Calculated properties

CCr$_2$NNb$_2$ [P4mm, #99] / r²SCAN / lattice constant a: 3.048 Å / lattice constant c: 7.288 Å